First-principles data

O-to-O hopping of N around Si⁴⁺ in model A of the Si(111)–SiO2 interface (site 36, Si–O–Si = 159° and 132°) by PET-MAD (a learned potential) -> energy difference for the hop (final minus initial) 0.453 eV, activation barrier Ea for the diffusion jump 1.20 eV
S substituted for Ge in an amorphous Ti0.50(Si,Ge)0.50 contact layer on Si0.5Ge0.5 (wide sample 7, site 15, 5 Ti and 1 Ge neighbors) by r²SCAN (VASP, relaxed) -> dopant segregation energy referenced to the bulk -3.15 eV, change in electron Schottky barrier height -0.0181 eV, dopant-induced volume change 1.59 Å3
C_Si defect coordinated to 2 Ge and 2 Si at site 1 in plane 4 of Si0.5Ge0.5/a-Ti0.62(Si,Ge)0.38 junction sample 3 by r²SCAN -> dopant-induced volume change -14.7 Å3, residual energy E_res after removing the dopant 0.00089 eV, absolute residual ΔV after dopant removal 0.021 Å3
(10-11) grain boundary in Ru with O substituted at the large-volume site (2× supercell) by r²SCAN -> GB segregation energy E_seg per defect 0.638 eV, grain boundary excess energy 0.959 J/m2, excess volume Vex 0.615 Å, specific grain boundary resistance 0.6167 fΩ m²